Calculated properties

1. AgBiSn2Se4 (space group P2/m): r²SCAN+rVV10 bulk modulus 61 GPa